Compound, Space group, Functional, Remark, Surface energy σ [J/m^2]
BaSe₂S (111) surface, P2₁, DFT-r2SCAN, -, 0.37
perovskite GdVO₃ (301) surface, -, DFT-r2SCAN, may be polar, 1.55
ZnC₆O₈N₂·2H₂O (111̄) surface, C2/c, r2SCAN+rVV10, -, 0.23
Cu₂GaBSe₄ (101) surface, I4̄, DFT-r2SCAN, -, 0.39